Simulation summary

With r2SCAN, we obtain for Al5Cu2 (1 0 1) [I4/mmm] (8.3 Å film) a work function of 4.07 eV.